Simulation summary

At the optB88-vdW//rev-vdW-DF2 level, B2* on Ru(0001) (remark: the same calculation in rev-vdW-DF2 missed its lab check) shows a formation energy (against BH3(g) and H2(g)) of -2.15 eV.
At the HSE level, N on O's site in amorphous InGaZnO4 of low density (5.24 g/cm³) (at an O site originally bonded to Ga at 1.86 Å, Ga at 1.90 Å, Zn at 2.03 Å, Zn at 2.27 Å, Fermi level at the conduction band minimum, against ½N2 and ½O2) (remark: a learned potential made the glass; not checked against measurements, and a related check on crystals missed; a single hole may be bound too weakly; one site in one model) shows a formation energy (charge 0) of 4.67 eV.